DFT results

We ran a calculation of the electrons' pair interaction (RPA screening on LDA's bands, with Morel-Anderson retardation) on 1T-titanium ditelluride and found that its renormalised Coulomb pseudopotential (phonon energy 25 meV) is 0.12.